SevenNet-l3i5 (machine-learned potential) run on Ru₃Ge₄ [R-3m] finished: elastic constant C11 = 118.4 GPa, elastic constant C12 = 179.9 GPa, elastic constant C13 = 170.9 GPa, elastic constant C33 = 275.6 GPa, elastic constant C44 = 73.45 GPa
PET-MAD-S 1.6 (machine-learned potential) run on In₄AlN₄Sb [R3m] finished: elastic constant C11 = 157.7 GPa, elastic constant C12 = 79.68 GPa, elastic constant C13 = 22.61 GPa, elastic constant C33 = 99.45 GPa, elastic constant C44 = -9.03 GPa
PET-MAD-S 1.6+D3(BJ) (machine-learned potential) run on CaMgGe₂P₄ [I-4] finished: elastic constant C11 = 130.5 GPa, elastic constant C12 = 50.63 GPa, elastic constant C13 = 48.25 GPa, elastic constant C33 = 41.45 GPa, elastic constant C44 = 33.70 GPa
PBEsol run on CrFe₂ZnN [P4/mmm] (remark: doubtful) finished: elastic constant C11 = 381.1 GPa, elastic constant C12 = 72.84 GPa, Poisson's ratio (Hill average) = 0.238, longitudinal speed of sound in a polycrystal = 6.976 km/s
PET-MAD-S 1.6 (machine-learned potential) run on Ag₄AlSnSb₂ [P-4m2] finished: elastic constant C11 = 72.46 GPa, elastic constant C12 = 58.68 GPa, elastic constant C13 = 47.92 GPa, elastic constant C33 = 55.44 GPa, elastic constant C44 = -21.27 GPa
LDA run on TaPt [Pm-3m] (remark: doubtful: the cell is unstable against strain in DFT) finished: elastic constant C11 = 143.3 GPa, elastic constant C12 = 342.5 GPa, elastic constant C44 = 47.08 GPa
MACE-MPA-0 (machine-learned potential) run on Fe₂PbSi [P4/mmm] (remark: doubtful: the cell is unstable against strain in DFT) finished: elastic constant C11 = 128.3 GPa, elastic constant C12 = 70.59 GPa, elastic constant C13 = 48.47 GPa, elastic constant C33 = 121.2 GPa, elastic constant C44 = -34.44 GPa
PET-OMat-S (machine-learned potential) run on Pd3Sn [Fm-3m], on the lattice of Ni3Sn finished: elastic constant C11 = 450.7 GPa, elastic constant C12 = 480.9 GPa, elastic constant C44 = 221.9 GPa
PET-OMat-S (machine-learned potential) run on NiCu₆ [R-3m] finished: elastic constant C11 = 260.7 GPa, elastic constant C12 = 118.2 GPa, elastic constant C13 = 79.07 GPa, elastic constant C33 = 299.3 GPa, elastic constant C44 = 32.40 GPa
MACE-MPA-0 (machine-learned potential) run on Ca₂Co₂O₅ [P4/mmm] (remark: not the ground state) finished: elastic constant C11 = 125.2 GPa, elastic constant C12 = 160.8 GPa, elastic constant C13 = 64.87 GPa, elastic constant C33 = 137.5 GPa, elastic constant C44 = 30.21 GPa
PBEsol run on AuZn2Ge [P4/mmm] (remark: doubtful: the cell is unstable against strain in DFT) finished: elastic constant C11 = 88.64 GPa, elastic constant C12 = 108.6 GPa, elastic constant C13 = 88.49 GPa, elastic constant C33 = 154.2 GPa, elastic constant C44 = 19.58 GPa
r2SCAN+rVV10 run on Sb₃S₄ [R-3m] (remark: doubtful: the cell is unstable against strain in DFT) finished: elastic constant C11 = 24.24 GPa, elastic constant C12 = 102.9 GPa, elastic constant C13 = 26.46 GPa, elastic constant C33 = 33.86 GPa, elastic constant C44 = 2.29 GPa